First-principles data

At the r²SCAN+SOC level, CsMnAs (P4/nmm) shows a m_orb(Mn) for M ∥ c of 0.017 Bohr magnetons and a m_orb(Mn) for M ∥ a of 0.011 Bohr magnetons.

According to r2SCAN, ErPaMoO6 (P42nm) (remark: 4f levels left out) has a formation energy E_f calculated with spin–orbit coupling (SOC) of -3.229 eV/atom.

At the r²SCAN+rVV10 with HSE06 band edges level, interstitial Cd in MgCd7Te8 (F-43m) (in the growth that favours it most) (remark: further charges may be stable) shows a formation energy (charge +2, Fermi level at VBM) of -0.88 eV, a formation energy (charge +1, Fermi level at VBM) of 0.62 eV and a formation energy (charge 0, Fermi level at VBM) of 1.97 eV.

At the r²SCAN with HSE06 band edges level, a N-on-O substitution in monoclinic yttrium oxide (C2/m) (2a site (0, 0, 0), most favorable growth conditions for the defect) shows a formation energy with the Fermi level at midgap of 1.21 eV.

At the r²SCAN+rVV10 with HSE06 band edges level, Fm-3m PbS(111) on C2/c Bi2Se3O10(100) shows a conduction band offset ΔE_c (positive if lower in Bi2Se3O10) of 0.15 eV.

At the HSE06+SOC level, p-type conduction in Ba7Pd(BO3)6 (R-3) (remark: The holes are so heavy that they may hop rather than move in bands, which the calculation assumes) shows a Seebeck coefficient at 900 K and a carrier concentration of 1e+18 cm⁻³ of 820 uV/K, a Seebeck coefficient at 900 K and a carrier concentration of 1e+19 cm⁻³ of 621 uV/K, a Seebeck coefficient at 900 K and a carrier concentration of 1e+20 cm⁻³ of 423 uV/K and a Seebeck coefficient at 900 K and a carrier concentration of 1e+21 cm⁻³ of 223 uV/K.

According to r²SCAN+rVV10, Ba6PdAs2 (C2/m) has a V_zz(As) of 2.31 ×10²¹ V/m², an asymmetry parameter η of the As EFG tensor of 0.10, an As quadrupolar coupling magnitude of 17.4 MHz and a position of the highest-frequency peak in the arsenic NQR spectrum of 8.69 MHz.

According to r²SCAN+U, SrNi2V2O8 (R-3) (at 300 kelvin) has a 50% quantile of the κ_L-weighted phonon frequency distribution of 95 cm^-1.

At the r2SCAN level, LaAuO3 (P21/m) shows a V_zz(Au) of 18.5 ×10²¹ V/m² and an asymmetry parameter η of the Au EFG tensor of 0.66.

At the r2SCAN level, NZP-type CdZr4(PO4)6 (at 300 kelvin) shows an a-axis κ_ph within one 100 nm crystallite of 1.5 W/m-K and a b-axis κ_ph within one 100 nm crystallite of 1.5 W/m-K.

In experiments on MgTiO3 (R-3), the band gap is 3.7 eV (298 K). At the evGW0 level, geikielite (MgTiO3) (R-3) (on the r2SCAN structure) shows a theoretical bandgap energy of 6.3 eV.

At the r2SCAN level, Li3Pt3O8 (R-3m) shows a net magnetization of 0.0 Bohr magnetons per atom.